Computed values

compound & space group & case & method & defect formation energy [eV] \\
\hline
PbSSnTe & R3m, no. 160 & neutral Va$_{S}$, 28-atom supercell, referenced to the pure elements & PET-OMAD-S (machine-learned potential) & 1.83 \\
akimotoite (MgO$_{3}$Si) & - & neutral H$_{i}$, 40-atom supercell, referenced to the pure elements & DFT (LDA) & 4.56 \\